DFT results

## F₄MnZn (space group P2₁/c, no. 14), (010) surface, thickness t = 9.6 Å
LDA+U results
remark: not the ground state
maximum local spin moment: 4.676 μB

## Ga2Al3N5 (space group Imm2), Zn substituting for Al (site 2 of 2), 1 in 15
DFT (r2SCAN) results
substitutional energy: 4.75 eV

## Ba2HfZrO6 (space group Fm-3m), Sr substituting for Ba, 1 in 8
DFT (r2SCAN) results
lattice parameter a: 8.356 Å
average bond length at the dopant site (12 nearest neighbors): 2.928 Å
relative variation of the volume per atom: -0.502 %

## Pd₂PuSi₂ (space group Fmmm, no. 69), neutral Nᵢ defect, supercell size: 30 atoms, reference: pure elements
SevenNet-l3i5 (machine-learned potential) results
energy of formation: -1.12 eV